Relaxed structures from a DFT study of a Ga vacancy near the interface of SiO2 on the polar faces of Al0.25Ga0.75N

They can include metastable forms and reference structures, such as a clean host or a free molecule. Learned potentials proposed many of the starting structures, and made any amorphous part.

A periodic cell (Al20Ga58H6N75O73Si33, charge -3), relaxed in r2SCAN:
265
Lattice="11.4786 0 0 -0.4415 11.4701 0 0.8757 -0.6175 24.9292" pbc="T T T"
N 2.041 8.789 0.309
N 8.515 7.172 0.492
N 4.647 11.228 0.541
N 9.398 4.164 0.696
N 3.287 5.729 0.746
N 0.155 6.45 0.715
N 5.511 7.836 0.729
N 1.86 0.398 0.848
N 6.23 4.864 0.772
N 7.76 10.332 0.845
N 7.247 1.911 0.896
N 1.024 3.396 0.873
N 10.712 9.592 0.882
N 10.36 1.141 0.962
N 4.093 2.706 0.986
Ga 8.01 5.422 1.238
Ga 1.955 7.121 1.212
Ga 10.288 7.724 1.215
Ga 6.729 0.069 1.338
Ga 3.758 0.796 1.28
Ga 11.151 4.716 1.328
Ga 7.144 8.526 1.31
Al 1.071 10.03 1.259
Ga 9.005 2.407 1.419
Ga 2.778 4.002 1.436
Al 5.027 6.206 1.385
Al 9.445 10.861 1.447
Al 0.597 1.644 1.455
Ga 5.89 3.137 1.49
N 10.277 7.72 3.223
N 1.099 9.978 3.209
N 6.779 0.095 3.319
N 3.715 0.86 3.292
N 0.627 1.64 3.332
N 11.167 4.693 3.293
N 8.031 5.449 3.255
N 5.009 6.202 3.311
N 1.974 7.024 3.256
N 7.172 8.486 3.285
N 9.431 10.8 3.331
N 8.976 2.414 3.374
N 5.903 3.195 3.424
N 2.799 4.008 3.387
Ga 0.181 6.489 3.847
N 4.119 9.224 3.826
Ga 10.78 9.504 3.84
Ga 1.957 0.314 3.86
Ga 10.321 1.124 3.918
Ga 4.111 2.649 3.927
Ga 1.028 3.437 3.934
Ga 9.389 4.22 3.916
Al 6.312 4.966 3.913
Al 3.261 5.768 3.901
Ga 8.515 7.226 3.88
Al 5.439 7.975 3.893
Al 2.372 8.755 3.915
Ga 7.641 10.269 3.912
Ga 4.574 11.034 3.909
Ga 7.205 1.866 3.958
N 1.931 0.334 5.835
N 6.332 4.944 5.829
N 3.229 5.757 5.833
N 5.489 7.944 5.84
N 10.751 9.511 5.814
N 10.314 1.109 5.872
N 7.2 1.837 5.916
N 4.107 2.654 5.895
N 0.99 3.439 5.885
N 9.442 4.209 5.883
N 0.181 6.43 5.86
N 8.537 7.229 5.858
N 2.307 8.704 5.881
N 7.613 10.301 5.895
N 4.61 11.077 5.938
Al 4.139 9.242 6.144
Ga 0.612 1.618 6.448
Ga 8.979 2.398 6.443
Ga 2.779 3.958 6.437
Al 11.178 4.688 6.442
Al 1.909 6.963 6.439
Ga 10.308 7.73 6.432
Ga 1.029 10.025 6.447
Ga 9.416 10.776 6.427
Al 6.764 0.09 6.485
Ga 3.696 0.844 6.471
Ga 5.896 3.17 6.475
Ga 8.078 5.455 6.505
Ga 5.022 6.22 6.507
Ga 7.193 8.488 6.503
N 11.178 4.654 8.343
N 4.188 9.211 8.293
N 6.772 0.103 8.394
N 0.638 1.577 8.411
N 8.975 2.38 8.38
N 2.808 3.902 8.396
N 1.925 6.932 8.364
N 10.272 7.755 8.402
N 1.049 10.086 8.429
N 9.434 10.763 8.386
N 3.66 0.881 8.456
N 5.864 3.214 8.454
N 8.035 5.431 8.48
N 5.064 6.219 8.521
N 7.148 8.47 8.485
Ga 2.411 8.763 8.836
Al 4.118 2.666 8.934
Ga 0.104 6.449 8.929
Ga 4.559 10.997 8.945
Al 1.936 0.36 9.004
Ga 10.303 1.098 8.954
Ga 7.206 1.899 9.017
Ga 1.032 3.383 9.023
Ga 9.413 4.156 9.014
Ga 3.286 5.659 9.024
Ga 10.764 9.52 9.038
Ga 7.655 10.272 8.99
Al 6.323 4.934 9.136
Ga 8.513 7.226 9.101
Al 5.412 8.005 9.099
N 4.086 2.709 10.79
N 2.364 8.687 10.81
N 10.296 1.112 10.874
N 9.435 4.093 10.939
N 0.146 6.478 10.864
N 7.685 10.28 10.92
N 1.955 0.368 10.966
N 7.258 1.903 10.975
N 0.995 3.298 10.983
N 3.205 5.704 11.029
N 4.53 10.998 10.988
N 6.319 4.916 11.11
Al 1.88 6.949 11.095
N 8.535 7.226 11.054
N 5.342 8.066 11.137
N 10.802 9.555 11.054
Ga 3.768 0.948 11.366
Ga 6.778 0.103 11.506
Al 0.542 1.533 11.547
Ga 11.203 4.665 11.513
Ga 1.151 10.02 11.463
Ga 9.424 10.82 11.492
Al 9.016 2.357 11.553
Ga 5.827 3.067 11.593
Al 3.941 9.315 11.641
Ga 2.749 3.877 11.661
Ga 8.162 5.394 11.668
Ga 10.327 7.723 11.735
Ga 7.212 8.527 11.672
Ga 4.977 6.21 11.788
O 5.168 2.037 13.07
O 2.759 9.669 13.109
O 11.719 0.97 13.177
H 2.794 3.757 13.182
H 10.54 7.848 13.248
O 6.941 -0.087 13.282
O 9.307 2.131 13.254
O 11.398 5.121 13.261
O 8.704 5.255 13.393
O 7.539 8.903 13.449
O 5.009 6.057 13.629
O 9.094 11.037 13.755
Si 10.301 1.079 13.954
Si 7.513 10.4 14.028
Si 10.099 5.234 14.191
Si 5.273 2.294 14.668
O 3.341 7.705 14.745
Si 3.046 9.28 14.697
O 6.429 3.451 14.829
Si 4.192 6.347 14.986
O 4.395 10.102 14.966
O 3.785 2.705 15.173
O 10.19 4.007 15.241
O 3.038 5.22 15.242
O 10.123 6.551 15.179
O 10.647 1.461 15.49
O 5.693 1.044 15.599
O 6.951 10.465 15.558
O 1.196 3.225 15.685
Si 2.733 3.74 15.826
O 1.875 9.558 15.787
O 7.8 5.582 15.933
Si 5.421 10.937 15.89
Si 11.105 2.948 16.011
Si 7.178 4.069 16.125
O 5.113 6.528 16.35
Si 8.99 6.671 16.308
O 8.658 8.265 16.534
O 10.917 9.681 16.645
O 8.199 2.994 16.771
Si 0.974 9.409 17.147
O 5.999 4.243 17.229
O 3.02 3.792 17.393
Si 9.479 9.405 17.369
O 4.978 10.57 17.389
O 10.684 3.05 17.586
Si 5.639 5.748 17.707
O 8.601 10.746 17.655
O 9.521 6.186 17.758
O 1.069 7.949 17.892
Si 9.133 2.962 18.109
O 1.455 10.565 18.196
O 6.97 6.284 18.514
O 4.421 5.638 18.749
Si 3.154 4.617 18.757
O 8.949 1.586 18.91
O 1.85 5.556 18.928
O 9.892 8.916 18.855
Si 5.405 -0.451 18.951
Si 8.498 0.043 19.008
Si 8.488 5.795 18.951
O 4.492 0.889 19.081
O 8.649 4.178 19.08
O 6.924 -0.015 19.226
Si 1.398 7.079 19.264
Si 1.713 -0.359 19.735
O 3.402 3.436 19.811
O 4.481 9.728 19.813
O 2.126 1.19 19.948
O 2.639 7.83 19.954
Si 3.618 1.854 20.084
O 11.207 10.898 20.124
O 11.593 6.868 20.242
Si 9.996 9.84 20.202
O 8.948 6.534 20.292
O 8.686 10.765 20.294
Si 3.288 9.097 20.746
O 2.161 10.262 20.761
Si 10.239 7.122 21.1
O 10.148 8.725 21.328
O 4.418 1.89 21.463
O 5.756 -0.295 22.136
O 3.583 8.616 22.25
Si 5.267 1.144 22.622
O 10.103 6.434 22.569
O 1.412 7.332 23.061
O 6.2 8.634 23.185
O 6.476 1.942 23.348
O 5.304 4.139 23.268
O 11.482 4.281 23.295
O 10.199 1.929 23.377
O 8.772 4.097 23.387
O 2.746 4.772 23.352
O 7.405 6.275 23.375
O 8.201 -0.576 23.513
O 1.518 0.931 23.526
Si 2.552 8.382 23.55
O 1.937 9.925 23.545
O 4.724 6.601 23.555
O 8.816 8.336 23.552
Ga 5.978 10.352 23.638
O 10.33 10.371 23.625
O 4.067 0.739 23.704
Ga 1.166 5.625 23.687
Si 8.944 6.747 23.694
Si 10.204 3.47 23.81
Ga 6.998 3.734 23.757
Ga 11.262 0.604 23.915
Si 4.207 5.104 23.876
Si 2.691 -0.038 24.02
Si 6.155 7.271 23.959
Si 8.848 9.865 24
H 8.067 1.245 24.801
H 1.935 2.76 24.777
H 11.542 9.071 24.79
H 5.041 2.124 24.901

A periodic cell (Al20Ga58H6N75O73Si33, charge -3), relaxed in r2SCAN:
265
Lattice="11.4786 0 0 -0.4415 11.4701 0 0.8757 -0.6175 24.9292" pbc="T T T"
N 2.029 8.794 0.316
N 8.502 7.178 0.499
N 4.633 11.231 0.548
N 9.385 4.168 0.702
N 0.142 6.455 0.72
N 5.5 7.839 0.734
N 6.217 4.868 0.778
N 3.275 5.734 0.751
N 7.747 10.335 0.85
N 1.846 0.402 0.854
N 7.233 1.915 0.901
N 1.01 3.4 0.878
N 10.699 9.596 0.887
N 10.347 1.146 0.968
N 4.08 2.711 0.993
Ga 7.997 5.427 1.244
Ga 1.943 7.125 1.217
Ga 10.275 7.728 1.22
Ga 6.715 0.074 1.343
Ga 3.744 0.801 1.285
Ga 11.138 4.72 1.333
Ga 7.131 8.53 1.316
Al 1.058 10.034 1.264
Ga 8.991 2.412 1.423
Ga 2.764 4.007 1.441
Al 5.014 6.21 1.39
Al 0.584 1.648 1.46
Ga 5.877 3.141 1.496
Al 9.432 10.865 1.451
N 10.264 7.724 3.229
N 1.085 9.983 3.214
N 6.765 0.099 3.324
N 3.7 0.865 3.298
N 0.613 1.645 3.338
N 11.153 4.697 3.298
N 8.016 5.453 3.26
N 4.995 6.207 3.316
N 1.96 7.028 3.261
N 7.157 8.491 3.291
N 9.416 10.804 3.335
N 8.961 2.419 3.379
N 5.889 3.2 3.43
N 2.785 4.013 3.392
N 4.104 9.229 3.832
Ga 10.766 9.508 3.844
Ga 1.943 0.319 3.866
Ga 10.306 1.129 3.921
Ga 4.096 2.654 3.932
Ga 1.014 3.442 3.939
Ga 9.375 4.225 3.921
Al 6.298 4.971 3.919
Al 3.247 5.773 3.907
Ga 0.167 6.494 3.852
Ga 8.5 7.231 3.884
Al 5.425 7.979 3.898
Al 2.358 8.76 3.92
Ga 7.627 10.274 3.916
Ga 4.559 11.039 3.913
Ga 7.191 1.871 3.963
N 1.916 0.338 5.841
N 6.317 4.949 5.835
N 3.215 5.762 5.838
N 5.474 7.948 5.846
N 10.735 9.515 5.819
N 10.298 1.115 5.875
N 7.185 1.842 5.921
N 4.092 2.659 5.9
N 0.975 3.445 5.89
N 9.427 4.214 5.887
N 0.166 6.435 5.865
N 8.522 7.234 5.862
N 2.291 8.709 5.886
N 7.596 10.305 5.899
N 4.594 11.082 5.943
Al 4.124 9.247 6.147
Ga 8.963 2.403 6.447
Ga 2.765 3.964 6.443
Al 11.162 4.693 6.447
Al 1.894 6.968 6.444
Ga 10.293 7.733 6.435
Ga 9.399 10.782 6.429
Al 6.749 0.095 6.489
Ga 3.682 0.85 6.475
Ga 0.596 1.624 6.451
Ga 5.881 3.174 6.481
Ga 8.063 5.46 6.51
Ga 5.007 6.224 6.513
Ga 7.178 8.492 6.508
Ga 1.013 10.029 6.45
N 11.163 4.66 8.348
N 4.172 9.215 8.298
N 6.756 0.109 8.398
N 0.62 1.584 8.413
N 8.959 2.386 8.384
N 2.794 3.908 8.402
N 1.91 6.937 8.37
N 10.254 7.757 8.404
N 1.031 10.09 8.436
N 9.414 10.771 8.387
N 3.644 0.886 8.462
N 5.848 3.219 8.46
N 8.019 5.435 8.485
N 5.049 6.224 8.528
N 7.132 8.474 8.489
Ga 2.396 8.766 8.841
Al 4.103 2.672 8.941
Ga 0.089 6.455 8.934
Ga 4.544 11 8.949
Al 1.918 0.367 8.999
Ga 10.286 1.103 8.958
Ga 7.19 1.904 9.022
Ga 1.016 3.39 9.026
Ga 9.397 4.161 9.02
Ga 3.27 5.665 9.033
Ga 10.739 9.523 9.033
Ga 7.637 10.277 8.994
Al 6.308 4.939 9.143
Ga 8.496 7.229 9.105
Al 5.397 8.01 9.106
N 4.072 2.711 10.799
N 2.346 8.695 10.82
N 10.28 1.117 10.877
N 9.421 4.098 10.945
N 0.131 6.485 10.868
N 7.666 10.286 10.923
N 1.933 0.374 10.96
N 7.244 1.907 10.979
N 0.981 3.305 10.986
N 3.189 5.71 11.038
N 10.773 9.558 11.047
N 4.514 11 10.99
N 6.305 4.92 11.117
Al 1.864 6.955 11.108
N 8.518 7.229 11.058
N 5.327 8.07 11.14
Ga 3.747 0.946 11.354
Ga 1.116 10.025 11.421
Ga 6.76 0.109 11.511
Al 0.525 1.542 11.546
Ga 11.189 4.671 11.518
Ga 9.402 10.828 11.5
Al 9.001 2.363 11.557
Ga 5.814 3.071 11.603
Ga 2.734 3.881 11.67
Ga 8.148 5.398 11.677
Ga 10.308 7.728 11.739
Ga 7.196 8.532 11.675
Al 3.927 9.318 11.659
Ga 4.964 6.216 11.796
O 5.176 2.053 13.085
O 2.804 9.646 13.134
O 11.711 0.986 13.178
H 2.78 3.756 13.19
O 6.928 -0.091 13.287
O 9.294 2.14 13.259
O 11.391 5.129 13.264
H 10.526 7.858 13.25
O 8.7 5.262 13.401
O 7.537 8.906 13.45
O 5.002 6.071 13.637
O 9.088 11.045 13.74
Si 10.293 1.09 13.954
Si 7.509 10.403 14.028
Si 10.095 5.239 14.199
Si 5.28 2.298 14.682
Si 3.065 9.275 14.724
O 3.342 7.699 14.804
O 6.429 3.459 14.853
Si 4.197 6.341 15.005
O 4.411 10.093 15.013
O 3.788 2.695 15.189
O 10.194 4.01 15.247
O 3.047 5.209 15.25
O 10.122 6.555 15.188
O 10.64 1.464 15.492
O 5.706 1.047 15.61
O 6.97 10.476 15.563
O 1.199 3.22 15.692
Si 2.737 3.733 15.838
O 1.874 9.568 15.793
Si 5.441 10.943 15.913
Si 11.107 2.948 16.016
O 7.809 5.578 15.954
Si 7.186 4.066 16.149
Si 8.995 6.673 16.325
O 5.13 6.509 16.362
O 8.659 8.265 16.551
O 10.913 9.69 16.661
O 8.209 2.988 16.786
Si 0.974 9.418 17.154
O 6.015 4.233 17.262
O 3.021 3.791 17.405
Si 9.477 9.409 17.387
O 5.019 10.586 17.419
O 10.694 3.05 17.592
Si 5.65 5.741 17.727
O 8.591 10.744 17.681
O 9.532 6.19 17.773
O 1.068 7.959 17.902
Si 9.146 2.961 18.123
O 1.458 10.574 18.202
O 6.979 6.282 18.532
Si 3.156 4.622 18.766
O 4.427 5.638 18.763
O 8.969 1.587 18.93
O 1.855 5.566 18.93
O 9.895 8.918 18.871
Si 5.42 -0.437 18.979
Si 8.504 0.048 19.036
Si 8.498 5.796 18.966
O 4.495 0.896 19.098
O 8.663 4.178 19.092
O 6.932 0.009 19.273
Si 1.401 7.087 19.271
Si 1.717 -0.352 19.741
O 3.399 3.445 19.824
O 4.489 9.735 19.829
O 2.124 1.199 19.953
O 2.642 7.84 19.961
Si 3.616 1.863 20.095
O 11.212 10.901 20.133
Si 10.005 9.841 20.218
O 8.957 6.535 20.306
O 11.601 6.869 20.255
O 8.695 10.765 20.319
Si 3.291 9.105 20.756
O 2.167 10.273 20.767
Si 10.248 7.123 21.114
O 10.163 8.726 21.343
O 4.41 1.899 21.477
O 5.742 -0.29 22.146
O 3.577 8.623 22.261
Si 5.256 1.149 22.633
O 10.103 6.439 22.584
O 1.405 7.335 23.065
O 6.191 8.637 23.191
O 5.293 4.141 23.275
O 11.474 4.281 23.302
O 6.466 1.945 23.36
O 10.185 1.932 23.383
O 8.761 4.102 23.391
O 2.735 4.775 23.358
O 7.397 6.279 23.38
O 8.187 -0.571 23.52
O 1.506 0.935 23.532
O 4.715 6.603 23.56
O 8.806 8.341 23.554
Si 2.543 8.386 23.556
O 1.925 9.929 23.55
Ga 5.964 10.354 23.646
O 10.317 10.377 23.631
O 4.055 0.744 23.714
Ga 1.155 5.628 23.692
Si 8.936 6.752 23.701
Si 10.193 3.474 23.815
Ga 6.988 3.738 23.763
Ga 11.249 0.609 23.92
Si 4.196 5.107 23.881
Si 2.678 -0.034 24.027
Si 6.145 7.273 23.963
Si 8.835 9.87 24.005
H 8.052 1.25 24.806
H 1.922 2.764 24.782
H 11.529 9.075 24.795
H 5.029 2.13 24.908

A periodic cell (Al20Ga58H6N75O73Si33, charge -2, net moment 1 μB), relaxed in r2SCAN:
265
Lattice="11.4786 0 0 -0.4415 11.4701 0 0.8757 -0.6175 24.9292" pbc="T T T"
Si 4 8.619 0.187
N 5.237 0.091 0.54
N 8.533 7.197 0.524
N 9.456 4.095 0.683
N 0.204 6.427 0.711
N 1.935 0.255 0.846
N 1.063 3.297 0.843
N 6.265 4.903 0.782
N 3.279 5.707 0.785
N 7.769 10.244 0.846
N 10.418 1.019 0.923
N 7.308 1.897 0.88
N 5.325 7.879 0.922
N 10.892 9.488 0.901
N 4.147 2.693 0.971
Ga 8.068 5.385 1.236
N 2.59 8.76 1.159
Ga 11.195 4.652 1.331
Ga 10.309 7.663 1.282
Ga 7.1 8.446 1.299
Ga 6.904 0.077 1.422
Ga 3.722 0.861 1.376
Al 0.648 1.533 1.436
Ga 9.098 2.342 1.418
Ga 2.804 3.946 1.442
Al 5.029 6.148 1.437
Al 1.216 9.93 1.444
Al 9.522 10.732 1.41
Ga 5.954 3.162 1.468
Ga 1.937 6.986 1.473
N 6.82 0.046 3.344
N 3.732 0.816 3.328
N 0.657 1.573 3.313
N 11.197 4.629 3.289
N 8.067 5.388 3.255
N 10.305 7.656 3.266
N 7.185 8.418 3.286
N 1.091 9.947 3.342
N 9.451 10.72 3.304
N 9.021 2.341 3.362
N 5.943 3.144 3.412
N 2.823 3.94 3.388
N 5.014 6.125 3.358
N 1.961 6.905 3.422
Ga 1.97 0.273 3.941
Ga 10.352 1.041 3.925
Ga 1.05 3.369 3.949
Ga 9.42 4.154 3.926
Al 6.346 4.911 3.937
Ga 8.529 7.166 3.905
Al 5.457 7.91 3.921
Al 2.406 8.699 3.924
N 4.158 9.189 3.913
Ga 10.785 9.445 3.909
Ga 7.675 10.192 3.936
Ga 7.246 1.832 3.981
Ga 4.154 2.613 3.959
Al 3.286 5.677 3.988
Ga 0.167 6.405 3.951
Ga 4.606 10.999 3.967
N 6.363 4.888 5.846
N 1.953 0.297 5.884
N 10.337 1.051 5.874
N 7.228 1.793 5.926
N 4.133 2.61 5.914
N 1.007 3.384 5.895
N 9.466 4.153 5.887
N 3.254 5.687 5.889
N 0.182 6.37 5.922
N 8.555 7.176 5.876
N 5.515 7.88 5.863
N 2.328 8.648 5.907
N 10.758 9.458 5.859
N 7.633 10.249 5.907
N 4.635 11.047 5.963
Al 4.162 9.191 6.147
Al 6.792 0.047 6.509
Ga 3.719 0.806 6.515
Ga 0.624 1.571 6.489
Ga 9.007 2.347 6.464
Ga 5.923 3.124 6.508
Ga 2.792 3.897 6.484
Al 11.193 4.625 6.486
Ga 8.104 5.402 6.532
Ga 5.051 6.163 6.543
Al 1.928 6.91 6.468
Ga 10.314 7.68 6.483
Ga 7.21 8.434 6.531
Ga 1.051 9.968 6.469
Ga 9.432 10.727 6.47
N 4.209 9.172 8.298
N 6.793 0.066 8.41
N 0.647 1.538 8.439
N 8.993 2.343 8.395
N 2.816 3.853 8.43
N 11.191 4.601 8.377
N 1.939 6.881 8.385
N 10.285 7.715 8.437
N 1.063 10.043 8.439
N 9.451 10.725 8.418
N 3.672 0.84 8.489
N 5.878 3.177 8.477
N 8.054 5.391 8.502
N 5.081 6.178 8.542
N 7.166 8.432 8.502
Ga 2.427 8.72 8.839
Al 1.938 0.31 9.03
Ga 10.314 1.062 8.988
Ga 7.225 1.863 9.038
Al 4.132 2.629 8.965
Ga 3.302 5.616 9.05
Ga 0.117 6.404 8.953
Ga 7.671 10.232 9.017
Ga 4.579 10.952 8.957
Ga 1.041 3.338 9.076
Ga 9.426 4.115 9.056
Ga 8.527 7.189 9.132
Al 5.428 7.968 9.114
Ga 10.79 9.48 9.073
Al 6.339 4.903 9.165
N 4.093 2.675 10.816
N 2.378 8.645 10.793
N 10.301 1.086 10.902
N 0.156 6.444 10.882
N 7.698 10.256 10.943
N 1.948 0.325 10.983
N 7.271 1.881 10.983
N 0.999 3.262 11.034
N 9.441 4.068 10.98
N 3.22 5.669 11.049
N 4.54 10.967 10.998
N 6.326 4.905 11.134
Al 1.893 6.913 11.096
N 8.545 7.207 11.076
N 5.356 8.042 11.139
N 10.828 9.525 11.082
Ga 3.753 0.905 11.327
Ga 6.788 0.084 11.515
Ga 1.185 9.971 11.537
Ga 9.445 10.789 11.496
Al 0.544 1.489 11.593
Al 9.022 2.329 11.588
Ga 5.845 3.058 11.602
Ga 11.211 4.642 11.56
Al 3.946 9.276 11.612
Ga 2.762 3.847 11.695
Ga 8.169 5.38 11.698
Ga 7.221 8.505 11.699
Ga 4.981 6.199 11.819
Ga 10.341 7.695 11.757
O 5.228 2.147 13.108
O 2.647 9.639 13.052
O 11.699 0.9 13.211
H 2.802 3.761 13.217
O 6.938 -0.077 13.288
O 9.316 2.112 13.285
O 11.393 5.176 13.288
H 10.55 7.843 13.268
O 8.697 5.311 13.426
O 7.523 8.902 13.47
O 4.982 6.176 13.667
O 9.059 11.033 13.882
Si 10.293 1.06 14.012
Si 7.48 10.396 14.059
Si 10.094 5.3 14.22
Si 5.303 2.455 14.682
Si 2.971 9.404 14.666
O 4.217 10.406 14.819
O 6.416 3.638 14.863
O 3.421 7.881 14.867
Si 4.196 6.465 15.043
O 3.809 2.832 15.192
O 10.18 4.057 15.243
O 10.114 6.612 15.216
O 3.014 5.353 15.262
O 10.677 1.52 15.522
O 6.802 10.437 15.546
O 5.793 1.212 15.582
O 1.207 3.316 15.664
O 1.749 9.68 15.691
Si 5.768 -0.382 15.779
Si 2.732 3.855 15.822
Si 11.122 3.021 16.007
O 7.774 5.699 15.982
Si 7.17 4.189 16.178
Si 8.963 6.782 16.323
O 5.102 6.585 16.425
O 8.578 8.37 16.472
O 10.771 9.858 16.507
O 8.213 3.113 16.781
Si 0.802 9.503 17.007
O 6.013 4.32 17.316
Si 9.364 9.554 17.268
O 4.765 10.777 17.254
O 3.008 3.891 17.395
O 8.496 10.902 17.54
O 10.718 3.169 17.584
O 0.795 7.986 17.634
Si 5.613 5.813 17.794
O 9.478 6.36 17.8
Si 9.167 3.092 18.102
O 1.28 10.576 18.146
O 6.936 6.361 18.62
Si 3.05 4.736 18.749
Si 5.3 -0.151 18.767
O 1.735 5.687 18.829
O 4.364 5.696 18.813
O 9.79 9.076 18.759
Si 8.404 0.219 18.879
O 8.996 1.708 18.89
O 6.819 0.295 18.987
O 4.388 1.169 19.003
Si 8.483 5.904 19.002
Si 1.266 7.229 19.016
O 8.682 4.291 19.087
O 2.598 8.067 19.381
O 4.433 10.024 19.646
Si 1.553 -0.313 19.671
O 1.973 1.233 19.832
O 3.158 3.569 19.853
Si 3.408 1.979 20.034
O 11.499 -0.463 20.116
Si 9.817 9.981 20.113
O 11.607 7.204 20.185
O 8.486 10.875 20.175
Si 3.225 9.209 20.323
O 9.01 6.579 20.36
O 2.046 10.272 20.661
Si 10.255 7.325 21.098
O 9.917 8.901 21.274
O 4.068 1.888 21.487
O 3.691 8.427 21.649
O 5.91 0.009 22.015
Si 5.106 1.294 22.564
O 10.312 6.816 22.64
O 1.575 7.156 22.866
Si 2.901 8.021 22.992
O 5.426 4.857 23.235
O 7.958 5.657 23.236
O 1.603 0.205 23.321
O 10.879 1.903 23.299
O 11.195 4.483 23.274
O 6.029 2.324 23.359
O 2.713 4.643 23.418
O 7.786 10.793 23.433
O 8.682 3.177 23.458
Ga 5.988 10.652 23.54
O 8.357 8.201 23.563
O 4.131 0.52 23.684
Ga 7.06 4.061 23.672
Ga 1.119 5.552 23.663
Si 9.015 6.71 23.671
O 2.539 9.439 23.713
O 10.296 10.096 23.709
Si 10.239 3.287 23.783
O 3.992 6.99 23.843
Ga 11.378 0.323 23.885
Si 4.093 5.245 23.942
Si 2.87 -0.425 24.009
O 5.258 9.053 23.979
Si 8.772 9.691 24
H 1.992 2.71 24.748
H 8.16 1.323 24.784
H 11.752 8.923 24.806
H 5.155 2.127 24.876
